First-principles data

Within RPBE//r²SCAN+rVV10, the reaction SiH4(g) → SiH3* + H* (dissociative adsorption) at the two atoms of one dimer (bare Si and bare Si) on clean Si(001)-2×1, calculated in a cell of four dimers (1.18 nm² cell) (remark: r2SCAN+rVV10 missed its lab check on barriers) is found to have an activation barrier (from the adsorbed state) of 0.27 eV, a transition-state energy (relative to the separated reactants) of 0.28 eV and a reverse barrier of 1.94 eV. The reaction Cl* + aniline → NHPh* + HCl on α-cristobalite SiO$_2$(101) at a coverage of 4.9 Cl nm⁻² (1.63 nm² cell) was studied in optB88-vdW//r²SCAN+rVV10 (remark: r2SCAN+rVV10 missed its lab check on barriers), where its activation barrier (from the adsorbed state) equals 1.10 eV and its transition-state energy (relative to the separated reactants) equals 0.56 eV. Within rev-vdW-DF2//r²SCAN+rVV10, the reaction Cl* + H* → HCl(g) (recombinative desorption) at the two atoms of one dimer (Ge-Cl and Ge-H) on H-precovered Si$_{0.5}$Ge$_{0.5}$(001)-(2×1), reaction site excepted, under −2.0% epitaxial strain to match Si (2.36 nm² cell) (remark: r2SCAN+rVV10 missed its lab check on barriers; one random arrangement of the alloy) is found to have an activation barrier of 1.53 eV, a reverse barrier (from the adsorbed products) of 0.05 eV and an overall barrier (largest rise from any state to a later one, desorption included) of 1.72 eV. Within HSE06-D3(BJ)//r²SCAN+rVV10 with a CCSD(T) cluster correction, the etch step (*N)2(*NH)Si(CF3) + HCl(g) → (*N)2(*NH)SiCl + CHF3(g) (HCl replacing CF3) on β-Si3N4(0001) with 6.0 NH2 and 6.0 NH per nm² (1.50 nm² cell) (remark: r2SCAN+rVV10 missed its lab check on barriers) is found to have an activation barrier (from the adsorbed state) of 2.58 eV, a transition-state energy (relative to the separated reactants) of 2.38 eV and a reverse barrier (from the adsorbed products) of 4.04 eV.